First-principles data

- Ba2FeNi2N2 in Cmce, (001) surface, ending in half a plane of Fe over Ba: DFT-r2SCAN outward relaxation of surface Fe atoms relative to the slab center -0.22 Å
- KY(SeO3)2 in Pnma, (101) surface, ending in O over 2 K: DFT-r2SCAN outward relaxation of surface O atoms relative to the slab center -0.19 Å
- ReAl₆ intermetallic in Cmcm, No. 63, (110) surface plane, Al-terminated, with 2 Al beneath: DFT-r2SCAN outward relaxation of surface Al atoms relative to the slab center -0.09 Å
- LuCoC2 in Amm2, (100) surface, ending in half a plane of Lu over CoC2: DFT-r2SCAN outward relaxation of surface Lu atoms relative to the slab center -0.32 Å
- Y2BiWO8 in Cmmm, (010) surface, ending in 2 O over Y2BiWO4: DFT-r2SCAN outward relaxation of surface O atoms relative to the slab center 0.01 Å
- thallium samarium selenide (TlSmSe₂) in R3̄m, No. 166, (101̄10) surface plane, Se-terminated, with TlSm beneath: r2SCAN+rVV10 outward relaxation of surface Se atoms relative to the slab center -0.08 Å
- calcium iridium oxide (CaIr₂O₆) in P3̄1m, No. 162, (101̄1) surface plane, O-terminated, with O and Ir beneath: DFT-r2SCAN outward relaxation of surface O atoms relative to the slab center -0.11 Å
- Sr₃Tl₅ intermetallic in Cmcm, No. 63, (110) surface plane, Tl-terminated, with Sr beneath: DFT-r2SCAN outward relaxation of surface Tl atoms relative to the slab center -0.22 Å
- yttrium gold fluoride (Y₂Au₅F₂₁) in P2/c, No. 13, (102̄) surface plane, F-terminated, with F and F beneath: DFT-r2SCAN outward relaxation of surface F atoms relative to the slab center -0.16 Å
- barium yttrium manganese oxide (Ba₄YMn₃O₁₂) in R3̄m, No. 166, (011̄2) surface plane, BaO-terminated, with Ba beneath: DFT-r2SCAN outward relaxation of surface Ba atoms relative to the slab center -0.27 Å, outward relaxation of surface O atoms relative to the slab center -0.13 Å
- YTaO4 in P21/c, (001) surface, ending in O over O and YTa: DFT-r2SCAN outward relaxation of surface O atoms relative to the slab center -0.21 Å
- lithium yttrium copper phosphide (LiYCu₂P₂) in P3̄m1, No. 164, (101̄0) surface plane, terminated by a half-occupied layer of LiY, with CuP beneath: DFT-r2SCAN outward relaxation of surface Li atoms relative to the slab center -0.43 Å, outward relaxation of surface Y atoms relative to the slab center -0.28 Å